PET-OMat-S (machine-learned potential) predicts that cubic BAs (+2% biaxial strain in the (110) plane, other dimensions held) has a minimum optical phonon frequency ω_min at the Γ point (imaginary modes negative) of 652.9 cm^-1. PET-MAD-S 1.6 (machine-learned potential) predicts that HgZnSe₂ (mercury zinc selenide) (space group Cm) (at 1 GPa) has a minimum optical phonon frequency ω_min at the Γ point (imaginary modes negative) of 18.87 cm^-1.